Calculated properties

r²SCAN ΔSCF on r²SCAN+rVV10 geometries run on amorphous HfO2 with 6.7 F per nm², Mo atom (in ClMoO2; bonded to 2 O and Cl, and to O of the surface) of reacted MoO2Cl2 (split into ClMoO2 (on Hf and O) and Cl (on Hf)), coverage 0.84 per nm² (remark: its lab check passed, but had no case like this; one small patch, and a learned potential made the glass; the surface is metastable, as it has a lower form; its calibration, in a metal, may not carry over; other products may be lower; less sure, as electrons probably drifted into a level that the hole pulls down; functionals disagree widely; less sure for a transition metal in a compound) finished: core-level Mo 3d5/2 binding energy (from the vacuum level of the adsorbate-free surface, calibrated to one measured line) = 238.49 eV